Calculated properties

| crystal | symmetry | system | method | result |
|---|---|---|---|---|
| CaLaBi6 | P4/mmm | (001) surface, ending in half a plane of CaBi over 2 Bi | r²SCAN+rVV10 | outer atoms move out from slab middle (Ca) -0.65 Å; outer atoms move out from slab middle (Bi) -0.36 Å |
| As1 S1 Sc1 | Pnma, #62 | (102) face, terminated by As over S | DFT (r2SCAN) | outer atoms move out from slab middle (As) 0.14 Å |
| Ca1 O5 Si1 Ti1 | C2/c, #15 | (100) face, terminated by O over O and CaTiSiO | DFT (r2SCAN) | outer atoms move out from slab middle (O) -0.16 Å |
| Dy-Ag-Pb compound DyAgPb | P63mc, #186 | (10-10) face, terminated by AgPb over 2 Dy | DFT (r2SCAN) | outer atoms move out from slab middle (Ag) -0.02 Å; outer atoms move out from slab middle (Pb) 0.15 Å |
| TbCrTeO6 | P-31c | (10-10) surface, ending in Cr (out of CrTe) over half a plane of O, half a plane of O, Te (out of CrTe) and Tb2O4 | r²SCAN+U | outer atoms move out from slab middle (Cr) -0.25 Å |
| Ta3Si | P42/n | (100) surface, ending in Ta over Si and Ta | DFT (r2SCAN) | outer atoms move out from slab middle (Ta) -0.34 Å |
| Ge1 S4 Sc2 | Pnma, #62 | (102) face, terminated by Ge over 2 S | DFT (r2SCAN) | outer atoms move out from slab middle (Ge) -0.61 Å |
| Ge1 In1 Te3 | R-3, #148 | (0001) face, terminated by 3 Te over Ge | r²SCAN+rVV10 | outer atoms move out from slab middle (Te) 0.00 Å |
| B20 RhSi | P213 | (210) surface, ending in Si over Si | DFT (r2SCAN) | outer atoms move out from slab middle (Si) -0.29 Å |
| IrSiSe | P21/c | (001) surface, ending in Se over Si | DFT (r2SCAN) | outer atoms move out from slab middle (Se) 0.00 Å |
| Cs1 O2 Sb1 | C2/c, #15 | (11-1) face, terminated by O over Sb | DFT (r2SCAN) | outer atoms move out from slab middle (O) -0.51 Å |
| half-Heusler MgPdSb | - | (110) face, terminated by MgPdSb over MgPdSb | DFT (r2SCAN) | outer atoms move out from slab middle (Mg) -0.17 Å; outer atoms move out from slab middle (Pd) -0.15 Å; outer atoms move out from slab middle (Sb) 0.07 Å |
| pyrite-type SiAs2 | Pa-3, #205 | (100) face, terminated by As over Si | DFT (r2SCAN) | outer atoms move out from slab middle (As) 0.17 Å |
| bismuth titanium oxide Bi12TiO20 | I23, #197 | (310) face, terminated by Bi (out of Bi2O3) over half a plane of O, 3 O, half a plane of O, O, BiO3 (out of Bi2O3) and Bi2O | DFT (r2SCAN) | outer atoms move out from slab middle (Bi) -0.12 Å |
| beta-PbO2 | P42/mnm | (100) surface, ending in O over Pb | DFT (r2SCAN) | outer atoms move out from slab middle (O) 0.13 Å |
| Cl8 O3 P2 Sn1 | P-1, #2 | (010) face, terminated by Cl over Cl, Cl and Cl | r²SCAN+rVV10 | outer atoms move out from slab middle (Cl) -0.02 Å |
| scandium zirconium oxide Sc2ZrO | Cmmm, #65 | (100) face, terminated by Sc2ZrO over Sc2ZrO | DFT (r2SCAN) | outer atoms move out from slab middle (Sc) 0.00 Å; outer atoms move out from slab middle (O) 0.13 Å; outer atoms move out from slab middle (Zr) -0.14 Å |
| ZrCl4 | P2/c | (010) surface, ending in 2 Cl over Zr | r²SCAN+rVV10 | outer atoms move out from slab middle (Cl) 0.02 Å |
| potassium titanium selenide KTi5Se8 | C2/m, #12 | (100) face, terminated by Se over Ti | DFT (r2SCAN) | outer atoms move out from slab middle (Se) 0.04 Å |
| rubidium sodium oxide RbNaO | P4/nmm, #129 | (100) face, terminated by half a plane of RbNaO over RbNaO | DFT (r2SCAN) | outer atoms move out from slab middle (Rb) 0.04 Å; outer atoms move out from slab middle (O) -0.12 Å; outer atoms move out from slab middle (Na) 0.45 Å |
| Ca2Fe2Ge2C | C2/m | (20-1) surface, ending in Ge over Fe | DFT (r2SCAN) | outer atoms move out from slab middle (Ge) 0.04 Å |
| Ba3(AsO4)2 | R-3m | (0001) surface, ending in Ba over 3 O | DFT (r2SCAN) | outer atoms move out from slab middle (Ba) -0.15 Å |
| Cs1 H1 O4 S1 | P21/c, #14 | (010) face, terminated by H over half a plane of O, O and CsS | DFT (r2SCAN) | outer atoms move out from slab middle (H) 0.18 Å |
| Pr-Tl compound Pr5Tl3 | I4/mcm, #140 | (101) face, terminated by Pr over Tl | DFT (r2SCAN) | outer atoms move out from slab middle (Pr) -0.44 Å |